Calculated properties

Hg2O9P2Ti2 [I4/m] / r2SCAN+rVV10 with independent particles and HSE06's gap, where absorption reaches 1 per μm / photon energy at which absorption reaches 1 per μm 2.18 eV
Cs4SeTe3Zr [R3c] / r2SCAN+rVV10 with independent particles and HSE06's gap, where absorption reaches 1 per μm / photon energy at which absorption reaches 1 per μm 3.20 eV
Cl3FNb2O2 [C2] / r2SCAN+rVV10 with independent particles and HSE06's gap, where absorption reaches 1 per μm (remark: by direct transitions alone, 0.30 eV above the indirect gap) / photon energy at which absorption reaches 1 per μm 2.03 eV
FeH6Mg2 [Fm-3m] / r2SCAN with independent particles and r2SCAN's gap, where absorption reaches 1 per μm / photon energy at which absorption reaches 1 per μm 3.47 eV
vacancy-ordered double perovskite I6PtRb2 / r2SCAN+rVV10 with independent particles and r2SCAN+rVV10's gap, where absorption reaches 1 per μm (remark: by direct transitions alone, 0.72 eV above the indirect gap) / photon energy at which absorption reaches 1 per μm 1.17 eV
AgCaFTe [P4/nmm] / r2SCAN+rVV10 with independent particles and HSE06's gap, where absorption reaches 1 per μm / photon energy at which absorption reaches 1 per μm 2.29 eV
CuNaS [Cmcm] / an independent-particle absorption spectrum (r2SCAN+rVV10, shifted to HSE06's gap) (remark: by direct transitions alone, 0.73 eV above the indirect gap) / photon energy at which absorption reaches 1 per μm 3.40 eV
F3RbSn [R3m] / an independent-particle absorption spectrum (r2SCAN+rVV10, shifted to HSE06's gap) (remark: by direct transitions alone, 0.07 eV above the indirect gap) / photon energy at which absorption reaches 1 per μm 4.55 eV
CsO4PZn [Pnma] / r2SCAN+rVV10 with independent particles and HSE06's gap, where absorption reaches 1 per μm (remark: 0.79 eV above the gap) / photon energy at which absorption reaches 1 per μm 6.88 eV
YHfO2N [R3m], gap: HSE06, wavelength: 589, thickness: 500 / r2SCAN+rVV10 with independent particles and HSE06's gap, where absorption reaches 1 per μm (remark: by direct transitions alone, 0.53 eV above the indirect gap) / photon energy at which absorption reaches 1 per μm 3.87 eV
AlN2Nb [P63/mmc] / r2SCAN+rVV10 with independent particles and HSE06's gap, where absorption reaches 1 per μm (remark: by direct transitions alone, 0.52 eV above the indirect gap) / photon energy at which absorption reaches 1 per μm 2.00 eV
Ba4BrIN2 [R-3m] / r2SCAN+rVV10 with independent particles and HSE06's gap, where absorption reaches 1 per μm (remark: 0.52 eV above the gap) / photon energy at which absorption reaches 1 per μm 2.44 eV
BaS5Sn2 [Pccn] / r2SCAN+rVV10 with independent particles and HSE06's gap, where absorption reaches 1 per μm (remark: by direct transitions alone, 0.25 eV above the indirect gap) / photon energy at which absorption reaches 1 per μm 2.76 eV
AlInS4Si [I222] / r2SCAN with independent particles and HSE06's gap, where absorption reaches 1 per μm (remark: by direct transitions alone, 0.05 eV above the indirect gap) / photon energy at which absorption reaches 1 per μm 3.58 eV
vacancy-ordered double perovskite K2PdCl6 [Fm-3m] / r2SCAN+rVV10 with independent particles and r2SCAN+rVV10's gap, where absorption reaches 1 per μm (remark: by direct transitions alone, 0.63 eV above the indirect gap) / photon energy at which absorption reaches 1 per μm 1.85 eV
HgRaSTe [P63mc] / r2SCAN with independent particles and vdW-DF-cx's gap, where absorption reaches 1 per μm / photon energy at which absorption reaches 1 per μm 0.41 eV
Zn2Mo3O8 [P213] / r2SCAN with independent particles and HSE06's gap, where absorption reaches 1 per μm (remark: by direct transitions alone, 0.06 eV above the indirect gap) / photon energy at which absorption reaches 1 per μm 2.30 eV
Ca2P2Se6 [P21/c] / r2SCAN+rVV10 with independent particles and HSE06's gap, where absorption reaches 1 per μm (remark: by direct transitions alone, 0.16 eV above the indirect gap) / photon energy at which absorption reaches 1 per μm 3.30 eV
ordered GeI0.5Cl1.5 [Cm], gap: HSE06, wavelength: 589, thickness: 500 / r2SCAN with independent particles and HSE06's gap, where absorption reaches 1 per μm / photon energy at which absorption reaches 1 per μm 1.64 eV
AsCsInLuTe2 [Cmcm] / r2SCAN+rVV10 with independent particles and r2SCAN+rVV10's gap, where absorption reaches 1 per μm / photon energy at which absorption reaches 1 per μm 1.77 eV
Cs3Ga4In5 [I-4m2] / r2SCAN with independent particles and r2SCAN's gap, where absorption reaches 1 per μm (remark: by direct transitions alone, 0.20 eV above the indirect gap) / photon energy at which absorption reaches 1 per μm 0.51 eV
NaP2Re [P63/mmc] / r2SCAN+rVV10 with independent particles and G0W0's gap, where absorption reaches 1 per μm (remark: by direct transitions alone, 0.10 eV above the indirect gap) / photon energy at which absorption reaches 1 per μm 1.48 eV
AsMgNa [P4/nmm] / r2SCAN+rVV10 with independent particles and r2SCAN+rVV10's gap, where absorption reaches 1 per μm / photon energy at which absorption reaches 1 per μm 1.75 eV
BaAlGeH [P3m1] / r2SCAN+rVV10 with independent particles and HSE06's gap, where absorption reaches 1 per μm (remark: by direct transitions alone, 0.43 eV above the indirect gap) / photon energy at which absorption reaches 1 per μm 1.64 eV